Computed values

compound & symmetry & case & theory & remark & result \\
\hline
otherwise H-covered Si(110) & - & band of the umbrella of SnH3 bonded to Si (one mode per cell) at the reacting site after the step SnH4(g) → SnH3* + H* (at two bonded surface atoms (bare Si and bare Si)), 1.3 nm² cell & GGA-PBEsol & the product may have lower forms & vibrational frequency in the harmonic approximation 628 cm-1 \\
α-cristobalite SiO2(101) with 4.9 single silanols per nm² & - & band of the Hf-O stretch of OH bonded to Hf (mixed with the bend of OH bonded to Hf; the lower in wavenumber of 2 such; one mode per cell) at the reacting site before the step O-Hf(C5H5)(OH)2* + H2O → O-Hf(OH)3* + CpH (earlier: HfCp(NMe2)3 binds at O-H and loses NMe2 as HNMe2, then H2O replaces the grafted group's NMe2 with OH, releasing HNMe2 (twice)), 1.6 nm² cell & r²SCAN+rVV10 & less sure, as it couples to atoms that were held & weight of the assigned motion in the band 47 % \\
initially bare TiN(100), after 11.2 exchanges per nm² of N for 2 O & - & one impact of a neutral 25 eV Ar atom, incident along the normal, aimed at a point 0.1 Å from the highest Ti atom, on a line that passes 0.10 Å from Ti at the top and 1.69 Å from O 0.4 Å above the top, slab at 0 K, depths below the host's highest atom, negative above it & r²SCAN molecular dynamics & one trajectory, not a mean & nearest-neighbor distance d_NN of the projectile at 46.7 fs 2.63 Å; nearest-neighbor distance d_NN of the projectile at 63.4 fs 3.08 Å; nearest-neighbor distance d_NN of the projectile at 81.5 fs 3.47 Å; nearest-neighbor distance d_NN of the projectile at 98.3 fs 3.91 Å \\
B-niobium pentoxide & - & Nb-site B & HSE & a further charge may be stable & highest stable charge state 3 e; lowest stable defect charge state -2 e \\
In-Zn-O in the amorphous phase (In:Zn at. ratio 5:1) & - & In atom (with a share of the trapped electrons; neighbours O at 2.05, 2.06 and 2.19 Å; nearest metal In at 2.82 Å; 2.88 Å from the defect) at an O vacancy holding one H (charge -1; as H on metal; the missing O was bonded to 3 In; nearest metals In at 1.7 Å, In at 2.0 Å, In at 2.3 Å, In at 2.9 Å and Zn at 3.4 Å) & r²SCAN & not checked against measurements; a learned potential made the glass; the structure isn't a minimum in HSE06; it may ionize in a larger cell; metals trap two of the electrons, and in HSE06 such forms are almost never as stable as charge +1; without the cell's charged background, about 0.2 eV higher per unit of positive charge; with the core hole its sign may differ & In 1s binding energy shift in the initial-state approximation, relative to the In mean in the pristine film 0.15 eV; initial-state chemical shift of the In 1s XPS binding energy from the same atom's defect-free value 0.16 eV \\
amorphous In-Ga-Zn-O (In:Ga:Zn = 1:4:1) & - & O atom (bonded to 3 Ga and 1 Zn at 1.84 to 2.23 Å), melt-quench model no. 8, without defects & r²SCAN with semicore states & such values missed their lab check; a learned potential made the glass & ¹⁷O quadrupolar coupling constant C_Q 3.34 MHz \\
fourth transition state in the aqueous cleavage of the Si-N bond of SiF3-NHSi(NH2)3 (a cluster model of silicon nitride) by water (helped by H3PO4) & - & 3 further explicit waters, etchant at 1 mol/L, associative path; at this point: Si-N breaks & B3LYP-D4/C-PCM & - & Si–N distance to the leaving group 2.353 Å; absolute value of the imaginary frequency 125 cm-1 \\
baddeleyite-type hafnium oxide & - & complex formed by Hf-site Ba and the O vacancy, charge -3, spin 1/2, on the O site with 3 Hf at a mean 2.08 Å, about C1 symmetry, nucleus: Hf with 7 O at 2.05 to 2.24 Å, 3.49 Å from the atom with the most spin & r²SCAN on HSE06 geometries & hardly checked against measurements for such a metal; the orbital term is left out, and may be large; the isotropic part lacks core polarization & isotropic hyperfine coupling constant of ¹⁷⁷Hf 11.5 MHz; axial part (A∥ − A_iso)/2 of the ¹⁷⁷Hf hyperfine tensor 0.47 MHz \\
hydroxylated wurtzite ZnO(0001), with 5.6 bridging OH per nm² & - & surface Zn atom (bonded to 5 O; 1.2 Å below the adsorbate-free surface's top heavy atom; one of 2 alike) beside the adsorbed product of the step O-H* + O-InMe2* → (O)2InMe* + CH4 (earlier: InMe3 binds at O-H and loses Me as CH4), coverage 0.92 per nm² & r²SCAN+rVV10 & the slab has an unscreened polarization field; the product may have lower forms & minimum bond distance r_min(Zn–O) 1.96 Å; longest Zn–O bond 2.20 Å \\
amorphous In-Ga-Zn oxide (In:Ga:Zn = 3:1:2) & - & Ga atom (bonded to 4 O; 2.96 Å from the defect) at an O vacancy holding one H (charge -1; as H on metal; the missing O was bonded to 1 In and 2 Zn; nearest metals Zn at 1.8 Å, In at 1.9 Å, Zn at 1.9 Å, In at 3.1 Å and Ga at 3.5 Å) & r²SCAN & such values missed their lab check; a learned potential made the glass; it may ionize in a larger cell; metals trap two of the electrons, and in HSE06 such forms are almost never as stable as charge +1 & ⁷¹Ga quadrupole coupling constant (C_Q) 6.0 MHz; electric field gradient asymmetry parameter 0.66 \\
carbon (C) & Fd-3m, #227 & substitutional Ag atom, charge +1, spin 1, about C3v symmetry, nucleus: C with 4 C at 1.51 to 1.56 Å and 1 Ag at 2.50 Å, 1.51 Å from the atom with the most spin, mean of 3 alike & DD-PBE0 on HSE06 geometries & - & isotropic HFCC for ¹³C -7.61 MHz; b(¹³C) (where A∥ = a + 2b) 0.63 MHz; net spin within the atom's Voronoi cell -0.001 electrons \\
polar orthorhombic (Pca21) HfO2 with La on 6.25% of the cation sites and compensating vacancies on 1.56% of the O sites & - & clamped to the polar phase's (111) plane at -1% biaxial strain, in its own lowest orientation, one quasi-random Hf30La2O63 cell & r²SCAN+rVV10 & - & mean Bader charge on La atoms 2.13 e; mean Bader charge on Hf atoms 2.72 e; mean Bader charge on O atoms -1.36 e \\
In-Ga-O in the amorphous phase (In:Ga at. ratio 1:1) & - & In atom (bonded to 5 O; 3.20 Å from the defect) at an O vacancy holding two H (charge 0; as two H on metals; the missing O was bonded to 3 Ga; nearest metals Ga at 1.6 Å, Ga at 2.1 Å, Ga at 2.4 Å, In at 3.3 Å and Ga at 3.4 Å) & r²SCAN & such values missed their lab check, which had only other elements; a learned potential made the glass; includes a lasting rearrangement of the glass & indium-115 quadrupolar coupling C_Q -277 MHz; electric field gradient asymmetry parameter 0.09 \\
As-doped 2H-MoTe2 (P63/mmc) with 1% of Te sites substituted (2.6×10²⁰ cm⁻³) & - & bulk layered material, ordered neutral dopants, lattice constants fixed at pristine r2SCAN+rVV10 values, SOC neglected & LAK on r²SCAN+rVV10 geometries & not checked against measurements & energy of the VBM above the Fermi level for the undoped host at the same hole concentration, assuming rigid bands 0.081 eV; DOS at the Fermi level in the rigid-band approximation (undoped host, same hole density) 5.9e+21 per eV per cm³ \\
IGZO (InGaZnO4) & P2/m, #10 & complex formed by Ga-site Sn and the In vacancy, cation-ordered structure, In site coordinated by 6 O, average distance 2.19 Å, total magnetic moment 2 μB for q = 0 and 1 μB for q = -1 & r²SCAN & one charge is never the lowest (negative U); the same atoms are lower as another defect; such energies were too low in their lab check & vertical emission energy for radiative electron capture at charge state 0 1.17 eV; vertical photoionisation energy for hole release from charge state 0 0.62 eV \\
HCHO(ads) → CH2(ads) + O(ads) on Ru(0001) at an O precoverage of 11.8 nm⁻² & - & 1.02 nm² surface supercell & harmonic transition-state theory on optB88-vdW//rev-vdW-DF2 & the same calculation in rev-vdW-DF2 missed its lab check on clean surfaces' barriers; the barrier may be too high, as the path starts above the reactants' lowest state; the layer rearranges into a higher form than its reference, and a lower one may exist & lg(k_fwd/s⁻¹) at 200 °C -0.1; lg(k_fwd/s⁻¹) at 300 °C 2.2; lg(k_fwd/s⁻¹) at 400 °C 3.8; log10(k_rev/s⁻¹) at 300 °C, per site at unit coverages 2.0; decadic logarithm of the reactive sticking coefficient at 300 °C in the absence of blocking by the layer -12.2 \\